DFT results

C on Si's site near the interface of SiO2 on the polar faces of 4H-SiC, 0.8 Å into the 4H-SiC from interface 1, the Si face, (0001), of 4H-SiC against SiO2, at a site bonded to 3 C + 1 O; r²SCAN (remark: one site in one model; one charge is only metastable; not converged with the cell's size; the same calculation in HSE06 missed its lab check); thermodynamic transition level ε(-1/-2) relative to the 4H-SiC valence band maximum 2.61 eV